Computed values

## splitting of surface-bound TaCl5 into adsorbed TaCl4 and one chlorine adatom on the aluminum-terminated (110) face of Al3Ta precovered with 17.9 tantalum atoms per square nanometer, simulation cell of 1.4 nm² in the surface plane
rev-vdW-DF2 results
remark: further bonds break past the saddle
Ta-Cl bond length in the transition state (breaking bond): 2.84 angstrom
ν_imag of the transition state (magnitude, slab frozen): 77 cm^-1
net Bader charge of the adsorbate at the transition state: -1.96 e
zero-point vibrational energy correction to the forward reaction barrier: -0.01 eV